Computed values

crystal  case  method  remark  result
intermediate complex in the ligand exchange MoO2Br2 + Al(CH3)2Cl → MoO2BrCl + Al(CH3)2Br in the gas phase  singlet, with both the old and the new bonds  ωB97X-D3(BJ)  -  d(Mo–Br) for the bond broken by the reaction 2.60 Å; Mayer bond index of the Mo-Br bond that the reaction cleaves 0.68; d(Al–Cl) for the bond broken by the reaction 2.28 Å; Mayer bond index of the Al-Cl bond that the reaction cleaves 0.60; molybdenum–chlorine distance for the bond that the reaction forms 2.54 Å; Mayer bond order (MBO) of the Mo–Cl bond created during the reaction 0.58
gaseous MoBr2  name: molybdenum dibromide  ωB97X-D3(BJ)  -  center-to-ligand Mo-Br separation 2.404 Å; θ(Br–Mo–Br) 130 deg
product complex in the MoBr3 + CH3Br abstraction channel of the gas-phase MoBr4 + CH3 reaction  quartet  ωB97X-D3(BJ)  -  d(Mo–Br) for the bond broken by the reaction 2.70 Å; Mayer bond index of the Mo-Br bond that the reaction cleaves 0.46; carbon–bromine distance for the bond that the reaction forms 1.94 Å; Mayer bond order (MBO) of the C–Br bond created during the reaction 0.95
TS of the ligand exchange MoO2Br2(g) + BCl3(g) → MoO2BrCl(g) + BBrCl2(g)  singlet path, step 1 of 2  ωB97X-D3(BJ)  -  d(Mo–Br) for the bond broken by the reaction 2.51 Å; Mayer bond index of the Mo-Br bond that the reaction cleaves 0.78; d(B–Cl) for the bond broken by the reaction 1.86 Å; Mayer bond index of the B-Cl bond that the reaction cleaves 0.95; molybdenum–chlorine distance for the bond that the reaction forms 2.70 Å; Mayer bond order (MBO) of the Mo–Cl bond created during the reaction 0.41
gas-phase reaction MoO2Br2 + Si(OH)(CH3)(OSiH3)2 → MoO2(OSi(CH3)(OSiH3)2)Br + HBr  second reactant: a molecular model of a silanol beside a methyl; surface modeled: a low-k organosilicate  ωB97X-D3(BJ)  -  reacting Mo-Br bond length in reactant 1 2.38 Å; MBO of the reacting Mo–Br bond in reactant 1 1.03; Hirshfeld charge of Mo in the first reactant 0.83 e; H–O bond length (reacting bond, second reactant) 0.96 Å; BO_Mayer(H–O) of the reacting bond in reactant 2 0.93
gaseous MoBr2(CO)⁺  quartet, cation of: dibromo(carbonyl)molybdenum  ωB97X-D3(BJ)  -  center-to-ligand Mo-Br separation 2.327 Å; Mo–C distance 2.099 Å; θ(Br–Mo–Br) 119 deg; θ_Br-Mo-C 98 deg
TS of the ligand exchange MoBr4(g) + Si2H6(g) → MoHBr3(g) + SiH3SiH2Br(g)  triplet path  ωB97X-D3(BJ)  -  distance between the Mo and Br atoms of the bond being broken 2.59 Å; Mo–Br Mayer BO (bond being broken) 0.71; distance between the Si and H atoms of the bond being broken 1.77 Å; Si–H Mayer BO (bond being broken) 0.32; r(Mo–H) for the bond being formed 1.71 Å; Mo–H Mayer bond order (forming bond) 0.60
ligand redistribution MoO2Br2(g) + SiCl4(g) → MoO2BrCl(g) + SiBrCl3(g)  -  ωB97X-D3(BJ)  -  reacting Mo-Br bond length in reactant 1 2.38 Å; MBO of the reacting Mo–Br bond in reactant 1 1.03; Hirshfeld charge of Mo in the first reactant 0.83 e; Si–Cl bond length (reacting bond, second reactant) 2.02 Å; BO_Mayer(Si–Cl) of the reacting bond in reactant 2 1.25; Hirshfeld (stockholder) charge of silicon in the second reactant 0.34 e
post-reaction complex for the gas-phase ligand metathesis MoBr4 + AlH3 → MoHBr3 + AlH2Br  triplet  ωB97X-D3(BJ)  -  d(Mo–Br) for the bond broken by the reaction 4.11 Å; Mayer bond index of the Mo-Br bond that the reaction cleaves 0.02; d(Al–H) for the bond broken by the reaction 3.35 Å; Mayer bond index of the Al-H bond that the reaction cleaves 0.00; molybdenum–hydrogen distance for the bond that the reaction forms 1.65 Å; Mayer bond order (MBO) of the Mo–H bond created during the reaction 0.98
the gas-phase reaction MoO2Br2 + SiH(NH2)3 → MoH(O)2Br + SiBr(NH2)3  second reactant: a molecular model of a hydride on nitride; surface modeled: silicon nitride  ωB97X-D3(BJ)  -  reacting Mo-Br bond length in reactant 1 2.38 Å; MBO of the reacting Mo–Br bond in reactant 1 1.03; Hirshfeld charge of Mo in the first reactant 0.83 e; Si–H bond length (reacting bond, second reactant) 1.49 Å; BO_Mayer(Si–H) of the reacting bond in reactant 2 0.95; Hirshfeld (stockholder) charge of silicon in the second reactant 0.42 e
gas-phase reaction between MoO2Br2 and SiH2 yielding the insertion product MoO2(SiH2Br)Br  -  ωB97X-D3(BJ)  -  reacting Mo-Br bond length in reactant 1 2.38 Å; MBO of the reacting Mo–Br bond in reactant 1 1.03; Hirshfeld charge of Mo in the first reactant 0.83 e
gas-phase ligand exchange MoO2Br2 + Al(N(CH3)2)3 → MoO2(N(CH3)2)Br + Al(N(CH3)2)2Br  -  ωB97X-D3(BJ)  -  reacting Mo-Br bond length in reactant 1 2.38 Å; MBO of the reacting Mo–Br bond in reactant 1 1.03; Hirshfeld charge of Mo in the first reactant 0.83 e; Al–N bond length (reacting bond, second reactant) 1.78 Å; BO_Mayer(Al–N) of the reacting bond in reactant 2 1.11; Hirshfeld (stockholder) charge of aluminum in the second reactant 0.58 e
transition state of the gas-phase reaction MoO2Br2 + Si(OH)(CH3)(OSiH3)2 → MoO2(OSi(CH3)(OSiH3)2)Br + HBr  singlet path; second reactant: a molecular model of a silanol beside a methyl; surface modeled: a low-k organosilicate  ωB97X-D3(BJ)  -  distance between the Mo and Br atoms of the bond being broken 2.91 Å; Mo–Br Mayer BO (bond being broken) 0.45; distance between the H and O atoms of the bond being broken 1.39 Å; H–O Mayer BO (bond being broken) 0.21; r(Mo–O) for the bond being formed 1.98 Å; Mo–O Mayer bond order (forming bond) 0.63
post-reaction complex for the gas-phase ligand metathesis MoO2Br2 + Al(C2H5)3 → MoO2(C2H5)Br + Al(C2H5)2Br  singlet  ωB97X-D3(BJ)  -  d(Mo–Br) for the bond broken by the reaction 2.83 Å; Mayer bond index of the Mo-Br bond that the reaction cleaves 0.52; d(Al–C) for the bond broken by the reaction 4.11 Å; Mayer bond index of the Al-C bond that the reaction cleaves 0.00; molybdenum–carbon distance for the bond that the reaction forms 2.09 Å; Mayer bond order (MBO) of the Mo–C bond created during the reaction 1.09
gaseous MoBr⁺  quintet, cation of: molybdenum monobromide  ωB97X-D3(BJ)  -  Mo–Br distance 2.351 Å
the product complex of the gas-phase reaction MoO2Br2 + Si(OCH3)(OSiH3)3 → MoO2(OSi(OSiH3)3)Br + CH3Br  singlet; second reactant: a molecular model of a methoxy group; surface modeled: silica  ωB97X-D3(BJ)  -  d(Mo–Br) for the bond broken by the reaction 3.37 Å; Mayer bond index of the Mo-Br bond that the reaction cleaves 0.15; d(C–O) for the bond broken by the reaction 4.29 Å; Mayer bond index of the C-O bond that the reaction cleaves 0.00; molybdenum–oxygen distance for the bond that the reaction forms 1.85 Å; Mayer bond order (MBO) of the Mo–O bond created during the reaction 0.86
the gas-phase reaction MoO2Br2 + Si(OCH3)(OSiH3)3 → MoO2(OSi(OSiH3)3)Br + CH3Br  second reactant: a molecular model of a methoxy group; surface modeled: silica  ωB97X-D3(BJ)  -  reacting Mo-Br bond length in reactant 1 2.38 Å; MBO of the reacting Mo–Br bond in reactant 1 1.03; Hirshfeld charge of Mo in the first reactant 0.83 e; C–O bond length (reacting bond, second reactant) 1.42 Å; BO_Mayer(C–O) of the reacting bond in reactant 2 0.87; Hirshfeld (stockholder) charge of carbon in the second reactant -0.02 e
the transition state of the gas-phase reaction MoO2Br2 + Si(OOH)(OSiH3)3 → MoO2(OOSi(OSiH3)3)Br + HBr  singlet path; second reactant: a molecular model of a hydroperoxide; surface modeled: silica  ωB97X-D3(BJ)  another of the model's groups binds in the highest saddle, which may lie too low  distance between the Mo and Br atoms of the bond being broken 2.89 Å; Mo–Br Mayer BO (bond being broken) 0.49; distance between the H and O atoms of the bond being broken 1.30 Å; H–O Mayer BO (bond being broken) 0.34; r(Mo–O) for the bond being formed 2.08 Å; Mo–O Mayer bond order (forming bond) 0.50
gaseous MoBr  name: molybdenum monobromide  ωB97X-D3(BJ)  -  Mo–Br distance 2.433 Å
association complex formed by MoO2Br2 and Al(CH3)2Cl in the gas phase before they exchange ligands to yield MoO2BrCl and Al(CH3)2Br  singlet  ωB97X-D3(BJ)  -  d(Mo–Br) for the bond broken by the reaction 2.38 Å; Mayer bond index of the Mo-Br bond that the reaction cleaves 1.13; d(Al–Cl) for the bond broken by the reaction 2.24 Å; Mayer bond index of the Al-Cl bond that the reaction cleaves 0.68; molybdenum–chlorine distance for the bond that the reaction forms 2.75 Å; Mayer bond order (MBO) of the Mo–Cl bond created during the reaction 0.46
transition state of the gas-phase ligand exchange MoO2Br2 + SiH3N(CH3)2 → MoO2(N(CH3)2)Br + SiH3Br  singlet path  ωB97X-D3(BJ)  -  distance between the Mo and Br atoms of the bond being broken 2.88 Å; Mo–Br Mayer BO (bond being broken) 0.40; distance between the Si and N atoms of the bond being broken 2.32 Å; Si–N Mayer BO (bond being broken) 0.29; r(Mo–N) for the bond being formed 2.02 Å; Mo–N Mayer bond order (forming bond) 0.75
MoO2Br2···cyclo[NHSiH2NHSiH2] reactant complex leading to MoO2(NHSiH2NHSiH2Br)Br in the gas phase  singlet; second reactant: a molecular model of a silazane ring of two Si; surface modeled: silicon nitride  ωB97X-D3(BJ)  -  d(Mo–Br) for the bond broken by the reaction 2.52 Å; Mayer bond index of the Mo-Br bond that the reaction cleaves 0.89; d(Si–N) for the bond broken by the reaction 1.80 Å; Mayer bond index of the Si-N bond that the reaction cleaves 0.84; molybdenum–nitrogen distance for the bond that the reaction forms 2.23 Å; Mayer bond order (MBO) of the Mo–N bond created during the reaction 0.46
gaseous MoOBr4  -  PBE0-D3(BJ)  -  molybdenum-bromine bond length (central atom to ligand atom) 2.439 Å; molybdenum-oxygen bond length (central atom to ligand atom) 1.633 Å; net atomic charge of the central Mo (IAO analysis) 1.30 e; Bader charge on the central Mo 2.18 e
reactant complex (RC) for MoO2Br2 + Si(NH2)3 → MoO2Br + SiBr(NH2)3 in the gas phase  doublet; second reactant: a molecular model of a K centre, which is a threefold Si with an unpaired electron; surface modeled: silicon nitride  ωB97X-D3(BJ)  -  d(Mo–Br) for the bond broken by the reaction 2.53 Å; Mayer bond index of the Mo-Br bond that the reaction cleaves 0.85; silicon–bromine distance for the bond that the reaction forms 3.19 Å; Mayer bond order (MBO) of the Si–Br bond created during the reaction 0.11